DFT results

* amorphous SiO2 with 4.1 OH per nm², etch step (*O)SiF3 + FNO(g) → *ONO + SiF4(g) (FNO breaking the last Si-O back bond; once the site has reacted with 2 HF), at the Si that starts bonded to F at 1.56, F at 1.57, F at 1.57 and O at 1.60 Å, whose 1.60 Å bond breaks, 1.45 nm² cell: transition-state theory on RPBE//r2SCAN+rVV10 (remark: r2SCAN+rVV10 missed its lab check on barriers; a lower path may exist; one patch of a glass that a learned potential made; one site of one small amorphous model; the products lie above the transition state; the surface is metastable, as it has a lower form) log10 of the rate of crossing the barrier in s⁻¹ (from the gas at 1 Torr, per free site, 25 °C) -6.9, log10 of the rate of crossing the barrier in s⁻¹ (from the gas at 1 Torr, per free site, 250 °C) -3.3, log10 of the rate of crossing the barrier in s⁻¹ (from the gas at 1 Torr, per free site, 600 °C) -1.2
* Si0.5Ge0.5(100)-2×1 with one H saturating the dangling bond of each dimer atom, etch step (*Si)2Si(OH)2 + H2O(g) → (*Si)Si(OH)3 + *SiH (H2O breaking the Si-Si back bond; once the site has reacted with 1 H2O), Si site with initial bond lengths Si–O 1.64 and 1.65 Å, Si–Si 2.36 and 2.36 Å, cleavage of the 2.36 Å bond, 1.22 nm² surface cell: transition-state theory on RPBE//r2SCAN+rVV10 (remark: r2SCAN+rVV10 missed its lab check on barriers; one random arrangement of the alloy) log10 of the rate of crossing the barrier in s⁻¹ (from the gas at 1 Torr, per free site, 25 °C) -20.7, log10 of the rate of crossing the barrier in s⁻¹ (from the gas at 1 Torr, per free site, 250 °C) -11.2, log10 of the rate of crossing the barrier in s⁻¹ (from the gas at 1 Torr, per free site, 600 °C) -6.0
* Si(110) with one H atom bonded to every first-layer Si atom, reaction Si-H* + HfCl4 → Si-HfCl3* + HCl (ligand exchange on a hydrogen-ended surface), 1.25 nm² slab cell: transition-state theory on ωB97M-V//r2SCAN+rVV10 (remark: not checked against measurements) log10 of the rate of crossing the barrier in s⁻¹ (from the gas at 1 Torr, per free site, 100 °C) -22.6, log10 of the rate of crossing the barrier in s⁻¹ (from the gas at 1 Torr, per free site, 200 °C) -17.4, log10 of the rate of crossing the barrier in s⁻¹ (from the gas at 1 Torr, per free site, 300 °C) -14.0, log10 of the rate of crossing the barrier in s⁻¹ (from the gas at 1 Torr, per free site, 400 °C) -11.6, log10 of the rate constant of crossing the barrier in s⁻¹ (from the adsorbed state, 100 °C) -16.5, log10 of the rate constant of crossing the barrier in s⁻¹ (from the adsorbed state, 200 °C) -10.2
* β-Si3N4(0001) with 6.0 NH2 and 6.0 NH per nm², etch step (*N)2(*NH)SnF + H2O(g) → (*N)2SnF(OH)···*NH2 (H2O adding across the Sn-N back bond (to *NH); Sn in place of the reacting Si atom), 1.50 nm² cell: transition-state theory on HSE06-D3(BJ)//r2SCAN+rVV10 (remark: r2SCAN+rVV10 missed its lab check on barriers) log10 of the rate of crossing the barrier in s⁻¹ (from the gas at 1 Torr, per free site, 25 °C) -1.4, log10 of the rate of crossing the barrier in s⁻¹ (from the gas at 1 Torr, per free site, 250 °C) -0.2, log10 of the rate of crossing the barrier in s⁻¹ (from the gas at 1 Torr, per free site, 600 °C) 0.6, log10 of the rate constant of crossing the barrier in s⁻¹ (from the adsorbed state, 25 °C) 4.6, log10 of the rate constant of crossing the barrier in s⁻¹ (from the adsorbed state, 250 °C) 8.3, log10 of the rate constant of crossing the barrier in s⁻¹ (from the adsorbed state, 600 °C) 10.3
* stepped 4H-SiC(0001) surface with bilayer steps, H-terminated except at the reaction site, reaction N2(g) → N2* (addition to dangling bonds; one N atom bonds to each site) at two neighbouring atoms of a step's edge (bare C and bare C), 2.62 nm² slab cell: transition-state theory on r2SCAN+rVV10 (remark: this method missed its lab check on barriers; a spin crossing wasn't calculated; its electronic state is in doubt) log10 of the rate of crossing the barrier in s⁻¹ (from the gas at 1 Torr, per free site, 1100 °C) -0.2, log10 of the rate of crossing the barrier in s⁻¹ (from the gas at 1 Torr, per free site, 1350 °C) 0.5, log10 of the rate of crossing the barrier in s⁻¹ (from the gas at 1 Torr, per free site, 1600 °C) 0.9
* clean Ge(100)-p(2×2) with asymmetric dimers, etch step COF2(g) → COF (on 1 Ge) + F (on 1 Ge) (COF2 breaking its C-F bond), periodic slab with a lateral area of 1.28 nm²: transition-state theory on HSE06-D3(BJ)//r2SCAN+rVV10 (remark: not checked against measurements) log10 of the rate of crossing the barrier in s⁻¹ (from the gas at 1 Torr, per free site, 25 °C) -0.9, log10 of the rate of crossing the barrier in s⁻¹ (from the gas at 1 Torr, per free site, 250 °C) -0.4, log10 of the rate of crossing the barrier in s⁻¹ (from the gas at 1 Torr, per free site, 600 °C) 0.0, log10 of the rate constant of crossing the barrier in s⁻¹ (from the adsorbed state, 25 °C) 6.2, log10 of the rate constant of crossing the barrier in s⁻¹ (from the adsorbed state, 250 °C) 9.0, log10 of the rate constant of crossing the barrier in s⁻¹ (from the adsorbed state, 600 °C) 10.5
* HfF4(100), ligand transfer F* + B(CH3)3 → CH3* + BF(CH3)2, which hands CH3 to a top Hf atom (originally bonded to 6 F), 1.52 nm² cell: transition-state theory on RPBE//r2SCAN+rVV10 (remark: r2SCAN+rVV10 missed its lab check on barriers; the products lie above the transition state) log10 of the rate of crossing the barrier in s⁻¹ (from the gas at 1 Torr, per free site, 150 °C) -17.4, log10 of the rate of crossing the barrier in s⁻¹ (from the gas at 1 Torr, per free site, 250 °C) -14.2, log10 of the rate of crossing the barrier in s⁻¹ (from the gas at 1 Torr, per free site, 350 °C) -12.0
* chlorinated monoclinic HfO2(-111), with 9.2 Cl per nm², ligand transfer Cl* + Hhfac → hfac* + HCl, which hands hfac to a top Hf atom (originally bonded to 4 O and 3 Cl), 1.31 nm² cell: transition-state theory on RPBE//r2SCAN+rVV10 (remark: r2SCAN+rVV10 missed its lab check on barriers; a lower path may exist; includes the strain of a crowded layer; the saddle may be that of another motion) log10 of the rate of crossing the barrier in s⁻¹ (from the gas at 1 Torr, per free site, 150 °C) -25.3, log10 of the rate of crossing the barrier in s⁻¹ (from the gas at 1 Torr, per free site, 250 °C) -20.5, log10 of the rate of crossing the barrier in s⁻¹ (from the gas at 1 Torr, per free site, 350 °C) -17.2
* otherwise clean AlN(11-20) surface, reaction NH3(g) + H* → NH2* + H2(g) (exchange with a surface group; the molecule's H atom bonds to the surface group's H atom, and the rest of the molecule stays on the surface) at a surface Al atom, 1.07 nm² slab cell: transition-state theory on ωB97M-V//r2SCAN+rVV10 (remark: not checked against measurements; a higher saddle may lie on the way; the barrier may be largely the molecule's release from another site) log10 of the rate of crossing the barrier in s⁻¹ (from the gas at 1 Torr, per free site, 1100 °C) 2.9, log10 of the rate of crossing the barrier in s⁻¹ (from the gas at 1 Torr, per free site, 1350 °C) 2.9, log10 of the rate of crossing the barrier in s⁻¹ (from the gas at 1 Torr, per free site, 1600 °C) 2.9, log10 of the rate constant of crossing the barrier in s⁻¹ (from the adsorbed state, 1100 °C) 6.5, log10 of the rate constant of crossing the barrier in s⁻¹ (from the adsorbed state, 1350 °C) 7.6, log10 of the rate constant of crossing the barrier in s⁻¹ (from the adsorbed state, 1600 °C) 8.3